Computed values

1. LaYGa2O6 in P4/mmm: optB88-vdW computed band gap 3.01 eV
2. Al1 As1 in P6_3/mmc, pressurized to 2 GPa: GGA-PBE computed band gap 0.00 eV; vs experimental value: Al1 As1 (F-43m) at ambient pressure: band gap = 2.17 eV (300 K, indirect)
3. Bi1 Cl1 Se1 in Pnma, under +3.38% shear between [010] and [001]: GLLB-SC computed band gap 2.91 eV
4. hexagonal diamond Si in P6_3/mmc: GW (G₀W₀@PBE) computed band gap 1.02 eV; vs experimental value: optical gap = 1.2 eV (4H, single crystal)
5. Li1 O3 P1 in R3m: HSE06@PBE computed band gap 5.06 eV
6. Ge1 N4 Sn1 Zn2 in Pc: r2SCAN+D3(BJ) computed band gap 1.33 eV
7. CuAlC2O6 in R-3, +0.75% biaxial strain in the (0001) plane: HSE03 computed band gap 3.18 eV
8. ordered W0.5Mo0.5O3 in P4mm, pressurized to 6 GPa: GGA-PBEsol computed band gap 0.16 eV